DFT results

Calculations on a Sb-for-S substitution (site 4 of 4) in Mg1 Pb6 S7 in P-1, triclinic (substituted fraction x = 1/14) with DFT-PBEsol yield a computed maximum gap around the Fermi energy of 0.298 eV and a computed gap between the highest occupied and lowest unoccupied levels of 0.000 eV.
With DFT-PBEsol, we obtain for a S-for-Se substitution (6-fold site) in a sheet of Bi2 Se2 Te1 (substituted fraction x = 1/14) a computed maximum gap around the Fermi energy of 0.886 eV and a computed gap between the highest occupied and lowest unoccupied levels of 0.886 eV.
With HISS, we obtain for a (10-10)-oriented film of Ag1 Cl6 Tl2 V1 (slab thickness of about 12 Å, indexed in the ordered cell, Cl atoms nearest the surface replaced with Br) a net magnetic moment μ of 0.20 μB/atom.
With HISS, we obtain for an Ag-for-Ni substitution in Co2 Ni1 W1 in P4/mmm, tetragonal (substituted fraction x = 1/8) (remark: doubtful: the average over energy may be far from the value at the Fermi level itself, and can even change the other way) a mean density of states in a window of roughly ±0.4 eV centred on E_F of 0.445 states/eV per atom.
With DFT-PBEsol, we obtain for a neutral Ta vacancy (site 3 of 3) in Ta5Cr in Cmmm (24-atom cell) a mean density of states in a window of roughly ±0.4 eV centred on E_F of 1.181 states/eV per atom.
With r2SCAN+SOC, we obtain for a B-for-P substitution (next to 2 Sc and 4 Zr) in P2 Sc1 Zr1 in P4/mmm, tetragonal (substituted fraction x = 1/16) an energy of substitution of 1.98 eV.
Calculations on a Sb1 Sc2 Se1(10-10) slab in R-3m, rhombohedral (10.2 Å thick film) with DFT-PBEsol yield an electron work function of 3.75 eV.
Calculations on a La1 Mg2 Y2(001) slab in Cmcm, orthorhombic (11.0 Å thick film) with DFT-r2SCAN yield a mean NN distance of 3.308 Å, a film thickness (nucleus to nucleus) of 8.697 Å and a shortest interatomic contact of 3.242 Å.
Calculations on La3 Pd1 in Pnma, orthorhombic with DFT-r2SCAN yield a length of lattice vector a of 7.338 Å, a cell parameter along the b axis of 10.39 Å, a lattice constant c of 6.773 Å, a ρ of 6.731 g/cm3, a mean NN distance of 2.989 Å and a shortest interatomic contact of 2.983 Å.
Calculations on Al3 As2 Ga1 Sb2 in Cm, monoclinic with DFT-r2SCAN yield an average electron effective mass of 0.13 m₀.
Calculations on Na2 Rb1 Se4 Ta1 in I-42m, tetragonal with DFT-PBEsol yield a lowest zone-centre optic mode frequency (negative when imaginary) of 40.50 1/cm.
Calculations on a neutral K vacancy (site 2 of 2) in K4Cu2AsSb in Amm2 (32-atom cell, from the pure elements) with SOGGA (remark: doubtful: it includes the strain energy of another functional's geometry) yield a ΔE_f of 1.42 eV.
With DFT-r2SCAN, we obtain for an indium sesquioxide(001) slab in C2/m, monoclinic (6.6 Å thick film) a mean NN distance of 2.149 Å, a film thickness (nucleus to nucleus) of 4.458 Å and a shortest interatomic contact of 2.101 Å.
Calculations on Mg1 Ni1 P1 in P4/nmm, tetragonal with DFT-PBEsol yield a mean density of states in a window of roughly ±0.2 eV centred on E_F of 0.507 states/eV per atom, an isotropic shear modulus μ (Hill approximation) of 59.54 GPa, a Young's modulus (Voigt–Reuss–Hill average) of 152.2 GPa, a c11 of 191.5 GPa, a c12 of 61.22 GPa and a c13 of 81.36 GPa.
With BEEF-vdW, we obtain for a Ru-for-Ir substitution in Ca1 Ir4 Si4 Zr1 in P4/mmm, tetragonal (substituted fraction x = 1/12) (remark: doubtful: it includes the strain energy of another functional's geometry) an energy of substitution of 0.33 eV.
Calculations on Hf1 Mo4 N4 Ti3 in I4mm, tetragonal with MACE-MPA-0 (machine-learned potential) yield a formation energy per atom of -1.10 eV/atom.